Calculated properties

- PbZr2O2 (space group I4/mmm, tetragonal), (001) slab: r2SCAN work function φ 5.14 eV
- Zr6Ti12O (space group R-3m, rhombohedral), (10-12) slab: r2SCAN work function φ 3.56 eV
- MnAuSn (space group F-43m), (100) surface: r2SCAN work function φ 4.43 eV
- YPtAs (space group P63/mmc, hexagonal), (10-14) slab: r2SCAN+rVV10 work function φ 3.93 eV
- orthorhombic Ag3Sn, (021) slab: r2SCAN work function φ 4.34 eV
- RbAlP (space group P63/mmc), (0001) surface: r2SCAN work function φ 2.60 eV
- MnGe2Te4 (space group R-3m, rhombohedral), (0001) slab: r2SCAN work function φ 4.83 eV
- ScIr3B (space group Pm-3m, cubic), (111) slab: r2SCAN work function φ 5.13 eV
- SrRhP (space group P213, cubic), (210) slab: r2SCAN work function φ 3.19 eV
- YTe5 (space group Cmcm, orthorhombic), (010) slab: r2SCAN+D4 work function φ 5.34 eV
- C15 RbBi2, (331) slab: r2SCAN+rVV10 work function φ 2.96 eV
- Ta5W4 (space group I4/mmm, tetragonal), (110) slab: r2SCAN+rVV10 work function φ 4.97 eV